Calculated properties

At the DFT-PBEsol level, ordered In₀.₂₅Al₀.₇₅N in P3m1 (uniaxial ε_[0001] = -3.6%, ε⊥ = 0) shows a wavenumber of the lowest-lying optical phonon at the Brillouin zone centre (negative if imaginary) of 92.69 cm⁻¹.
At the MACE-MPA-0 (machine-learned potential) level, AlB₃N₂Sb₂ in P3m1 shows a wavenumber of the lowest-lying optical phonon at the Brillouin zone centre (negative if imaginary) of -37.56 cm⁻¹.
According to DFT-PBE, Al3GaO6 in Cm has a wavenumber of the lowest-lying optical phonon at the Brillouin zone centre (negative if imaginary) of 153.2 cm⁻¹.
According to PET-OMAD-S (machine-learned potential), ordered Si₀.₅Ge₀.₅ in Pmma has a wavenumber of the lowest-lying optical phonon at the Brillouin zone centre (negative if imaginary) of 92.84 cm⁻¹.
At the DFT-PBE level, AlGaInP₃ in Imm2 shows a wavenumber of the lowest-lying optical phonon at the Brillouin zone centre (negative if imaginary) of 75.51 cm⁻¹, a mean high-frequency relative permittivity of 10.00 and a n∞ (orientational average) of 3.162.
At the DFT-PBE level, ordered HgSe₀.₅Te₀.₅ in P4̄m2 (strained +5.4% in shear between [110] and [001]) shows a wavenumber of the lowest-lying optical phonon at the Brillouin zone centre (negative if imaginary) of 16.34 cm⁻¹.
According to SevenNet-l3i5 (machine-learned potential), a 2D sheet of AuBr (-1% equibiaxial in-plane strain) (remark: doubtful: it relaxed to a cell whose proportions differ from the given one's by over 8%) has a wavenumber of the lowest-lying optical phonon at the Brillouin zone centre (negative if imaginary) of 29.92 cm⁻¹.
At the DFT-PBEsol level, Y2GaInN4 in R3m shows a wavenumber of the lowest-lying optical phonon at the Brillouin zone centre (negative if imaginary) of 29.98 cm⁻¹.